Calculated properties

compound; case; functional; remark; transition level above valence band of β-Ga2O3 (+2/+1) [eV]; transition level above valence band of β-Ga2O3 (+2/0) [eV]
single O vacancy in the near-interface region of an amorphous Al2O3/(-201)-oriented β-Ga2O3 structure; 3.4 Å into the amorphous Al2O3 from interface 2, at a site bonded to 3 Al; r²SCAN; "one site in one model; one charge is only metastable; a nearby site is lower; a lower state of another sort isn't counted; a lower structure may be missing; the same calculation in HSE06 missed its lab check"; 3.70; 3.29